First-principles data

| Compound | Symmetry | Method | Remark | Heat of formation [eV/atom] |
|---|---|---|---|---|
| Mg<sub>2</sub>Zn<sub>3</sub>S<sub>2</sub>Se<sub>3</sub> | Imm2, #44 | r2SCAN | - | -1.14 |
| HfSn<sub>7</sub>B<sub>4</sub>N<sub>4</sub> | Cm, #8 | TPSS | doubtful: it includes the strain energy of another functional's geometry | 0.16 |
| LuSbO<sub>4</sub> | P2<sub>1</sub>/c, #14 | MACE-MPA-0 (machine-learned potential) | - | -2.61 |
| ReCo3 | P63/mmc | RPA@r2SCAN | doubtful: it includes the strain energy of another functional's geometry | 0.10 |